Calculated properties

r²SCAN run on orthorhombic Hf5In3 (Cmmm, No. 65), neutral V_{Hf} center (site 3 of 3), simulation box of 32 atoms finished: mean outward displacement of first-shell atoms from the defect site = -0.021 Å, displacement d_max of the most displaced host atom = 0.071 Å
r²SCAN run on orthorhombic Pt7Ag5 (Pmm2, No. 25), neutral V_{Pt} center (site 2 of 5), simulation box of 36 atoms finished: mean outward displacement of first-shell atoms from the defect site = -0.048 Å, displacement d_max of the most displaced host atom = 0.093 Å
r²SCAN run on monoclinic Co5Ni3Cu2 (Pm, No. 6), neutral V_{Ni} center (next to 4 Co, 2 Cu and 6 Ni), simulation box of 40 atoms finished: mean outward displacement of first-shell atoms from the defect site = -0.022 Å, displacement d_max of the most displaced host atom = 0.038 Å
PBEsol run on monoclinic Sn4Si4CGe7 (Pm, No. 6), neutral V_{Sn} center (site 2 of 4), simulation box of 32 atoms finished: mean outward displacement of first-shell atoms from the defect site = -0.067 Å, displacement d_max of the most displaced host atom = 0.547 Å
r2SCAN+rVV10 run on orthorhombic NbWMo2Se8 (Imm2, No. 44), neutral V_{Se} center (site 2 of 4), simulation box of 24 atoms finished: mean outward displacement of first-shell atoms from the defect site = -0.024 Å
r²SCAN run on tetragonal Au2AgAlTe4 (I-42m, No. 121), neutral V_{Te} center, simulation box of 32 atoms finished: mean outward displacement of first-shell atoms from the defect site = 0.910 Å, displacement d_max of the most displaced host atom = 1.923 Å
HSE06 run on monoclinic Mg2Zn4S5Se (Cm, No. 8), neutral V_{S} center (site 5 of 5), simulation box of 36 atoms finished: mean outward displacement of first-shell atoms from the defect site = -0.187 Å, displacement d_max of the most displaced host atom = 0.574 Å
r²SCAN run on cubic Pd2ZnIn (Fm-3m, No. 225), neutral V_{Pd} center, simulation box of 32 atoms finished: mean outward displacement of first-shell atoms from the defect site = -0.087 Å, displacement d_max of the most displaced host atom = 0.164 Å
r²SCAN run on TiMoC (R3m), neutral C vacancy (site 2 of 2), 24-atom cell finished: mean outward displacement of first-shell atoms from the defect site = 0.031 Å, displacement d_max of the most displaced host atom = 0.108 Å
r²SCAN run on ZrTi4NbN6 (P3m1), neutral Zr-on-Ti antisite (site 1 of 4), 48-atom cell finished: mean outward displacement of first-shell atoms from the defect site = 0.067 Å
r²SCAN run on tetragonal Co2Al3 (I4/mmm, No. 139), neutral V_{Al} center (next to 9 Al and 5 Co), simulation box of 25 atoms finished: mean outward displacement of first-shell atoms from the defect site = -0.027 Å, displacement d_max of the most displaced host atom = 0.142 Å
r²SCAN run on tetragonal CsMg2Zn2As3 (P-4m2, No. 115), neutral As_{Mg} center, simulation box of 32 atoms finished: mean outward displacement of first-shell atoms from the defect site = 0.050 Å, displacement d_max of the most displaced host atom = 0.125 Å
r²SCAN run on monoclinic Tl2Cu2HfSe4 (C2/m, No. 12), neutral V_{Tl} center, simulation box of 27 atoms finished: mean outward displacement of first-shell atoms from the defect site = -0.034 Å, displacement d_max of the most displaced host atom = 0.238 Å
r2SCAN+D3(BJ) run on trigonal ordered Zr0.5Ti0.5SnSe4 (P3m1, No. 156), neutral V_{Se} center (site 8 of 8), simulation box of 48 atoms finished: mean outward displacement of first-shell atoms from the defect site = 0.059 Å, displacement d_max of the most displaced host atom = 0.127 Å
r²SCAN run on Zr2AlC (R-3m), neutral Zr vacancy, 28-atom cell finished: mean outward displacement of first-shell atoms from the defect site = 0.137 Å, displacement d_max of the most displaced host atom = 0.138 Å
PBEsol run on monoclinic UPd2S4 (C2/c, No. 15), neutral V_{Pd} center, simulation box of 28 atoms finished: mean outward displacement of first-shell atoms from the defect site = -0.042 Å, displacement d_max of the most displaced host atom = 0.246 Å
r²SCAN run on tetragonal Fe3PtNi4 (I4/mmm, No. 139), neutral V_{Fe} center (next to 2 Fe, 8 Ni and 2 Pt), simulation box of 32 atoms finished: mean outward displacement of first-shell atoms from the defect site = -0.027 Å, displacement d_max of the most displaced host atom = 0.144 Å
r²SCAN run on monoclinic ordered Hf0.25Ti0.75MoC2 (P2/m, No. 10), neutral Hf_{Ti} center (site 2 of 2), simulation box of 32 atoms finished: mean outward displacement of first-shell atoms from the defect site = 0.051 Å, displacement d_max of the most displaced host atom = 0.052 Å
r²SCAN run on tetragonal VTa2NbC4 (I-4m2, No. 119), neutral Vac_{C} center (next to 1 Nb, 3 Ta and 2 V), simulation box of 32 atoms finished: mean outward displacement of first-shell atoms from the defect site = 0.085 Å, displacement d_max of the most displaced host atom = 0.115 Å
r²SCAN run on Ga4N2AsSb (P-4m2), neutral Ga-on-Sb antisite, 32-atom cell finished: mean outward displacement of first-shell atoms from the defect site = -0.127 Å, displacement d_max of the most displaced host atom = 0.151 Å
r²SCAN run on tetragonal Ti2Ru3Ga (P4/mmm, No. 123), neutral V_{Ti} center, simulation box of 24 atoms finished: mean outward displacement of first-shell atoms from the defect site = -0.020 Å, displacement d_max of the most displaced host atom = 0.068 Å
HSE06 run on tetragonal HfSn2GeO8 (P-4m2, No. 115), neutral V_{O} center (next to 1 Ge and 2 Sn), simulation box of 24 atoms finished: mean outward displacement of first-shell atoms from the defect site = -0.049 Å, displacement d_max of the most displaced host atom = 0.506 Å
r²SCAN run on rhombohedral Cd5Sn3Se8 (R-3m, No. 166), neutral Sn_{Cd} center (site 2 of 3), simulation box of 32 atoms finished: mean outward displacement of first-shell atoms from the defect site = 0.074 Å, displacement d_max of the most displaced host atom = 0.079 Å
r²SCAN run on monoclinic ordered Cd0.625Zn0.375Se (Cm, No. 8), neutral Cd_{Zn} center (site 1 of 3), simulation box of 32 atoms finished: mean outward displacement of first-shell atoms from the defect site = 0.139 Å, displacement d_max of the most displaced host atom = 0.178 Å